delta-Pd₂Al₃(112̄0) surface, 4.2-Å-thick slab
functional: HSE
remark: doubtful: it includes the strain energy of another functional's geometry
surface energy per unit area: 1.47 J m⁻²

zinc-blende AlAs in F-43m, (110) surface, 12.1 Å film
functional: r²SCAN
surface energy per unit area: 0.87 J m⁻²

Sc₃RhGa₂(110) surface in P4/mmm, 9.3-Å-thick slab
functional: PET-OMAD-S (machine-learned potential)
surface energy per unit area: 1.36 J m⁻²

TaNb₃Ru₄(110) surface in P4/mmm, 10.7-Å-thick slab
functional: PET-OMAD-S (machine-learned potential)
surface energy per unit area: 2.32 J m⁻²

Mg₄CuIn(001) surface in C2/c, 9.9-Å-thick slab
functional: WC
remark: doubtful: it includes the strain energy of another functional's geometry
surface energy per unit area: 1.00 J m⁻²

LaRhSi(001) surface in P2₁3, 9.5-Å-thick slab
functional: r²SCAN
surface energy per unit area: 1.43 J m⁻²

CsYHgSe₃(110) surface in Cmcm, 12.2-Å-thick slab
functional: HSE
surface energy per unit area: 0.29 J m⁻²

Hf₂Se₃(010) surface in C2/c, 22.3-Å-thick slab
functional: LDA
remark: doubtful: it includes the strain energy of another functional's geometry
surface energy per unit area: 0.81 J m⁻²